DFT results

crystal & space group & case & theory & remark & result & expt. \\
\hline
rock-salt CsBr & Fm-3m & (001) surface, 3.6 Å film & MACE-MPA-0 (machine-learned potential) & - & surface energy 0.09 J/m^2 & - \\
MoVSe$_{4}$ & P-6m2 & Bi-on-Mo substitution, 1 in 4 & r2SCAN+rVV10 & - & density of states N(E) averaged over approximately E$_{F}$ ± 0.4 eV 0.410 states/eV per atom; near-E$_{F}$ spin polarization 3.48 %; total magnetization of the cell 5.452 μ_B; largest local spin magnetic moment μ$_{spin}$ 1.208 μ_B & - \\
Hf$_{2}$Zr$_{3}$Al & R32 & - & LAK & - & density of states N(E) averaged over approximately E$_{F}$ ± 0.4 eV 0.733 states/eV per atom & - \\
Cd2HgZnS4 & P3m1 & - & PBEsol & - & a 4.040 Å; c lattice constant 13.33 Å & - \\
ZrSnSSe$_{3}$ & Cm & two-dimensional (2D) nanosheet, 1 layer & PBE+D3(BJ) & - & cleavage energy 0.37 J/m^2 & - \\
MnPd$_{2}$Li (110) surface & Fm-3m & 8.5 Å film & r2SCAN & doubtful: it includes the strain energy of another functional's geometry & surface energy 1.31 J/m^2 & - \\
chalcopyrite magnesium silicon nitride & - & neutral Si-site vacancy, 32-atom cell, from the pure elements & MACE-MPA-0 (machine-learned potential) & - & defect formation energy 12.08 eV & - \\
defect chalcopyrite zinc indium selenide & - & neutral antisite In on the Zn sublattice, 35-atom cell, from the pure elements & MACE-MPA-0 (machine-learned potential) & - & defect formation energy 0.20 eV & - \\
In$_{4}$Ga$_{3}$AlN$_{8}$ & Pm & Cd-on-Ga substitution (site 3 of 3), 1 in 6 & PBE & doubtful & total magnetization of the cell 0.263 μ_B; largest local spin magnetic moment μ$_{spin}$ 0.055 μ_B & - \\
HfTaNb$_{2}$N$_{4}$ & P3m1 & neutral antisite Ta on the Nb sublattice (site 1 of 2), 32-atom cell, from the pure elements & MACE-MPA-0 (machine-learned potential) & - & defect formation energy 0.09 eV & - \\
chalcopyrite copper indium diselenide (110) surface & - & 6.1 Å film & MS2 & - & electron affinity 4.50 eV & CuInSe2 (I-42d): electron affinity 4.58 eV \\
HfTiTaNbB$_{8}$ & Pmmm & - & PBEsol & - & ΔE$_{f}$ -0.93 eV atom⁻¹ & - \\
NbWS$_{2}$Te$_{2}$ & P-6m2 & In-on-W substitution, 1 in 4 & rev-vdW-DF2 & - & energy of substitution 3.29 eV & - \\
AgCuO (100) surface & P4$_{3}$22 & 8.8 Å film & optB88-vdW & - & work function 5.56 eV & - \\
Sb$_{2}$Se$_{2}$Te & R-3m & two-dimensional (2D) nanosheet, 2 layers & revPBE+D3(BJ) & - & cleavage energy 0.65 J/m^2 & - \\
ordered Ba$_{0.5}$Sr$_{0.5}$O (110) surface & P4/mmm & 5.4 Å film & PBEsol & - & electron affinity 1.14 eV & - \\